First-principles data

| Crystal | Space group | Theory | Average distance from La to its 6 nearest neighbors [angstrom] | Average distance from Y to its 6 nearest neighbors [angstrom] |
|---|---|---|---|---|
| monoclinic LaO8Ta2Y | Cm, #8 | GGA-PBEsol | 2.389 | 2.280 |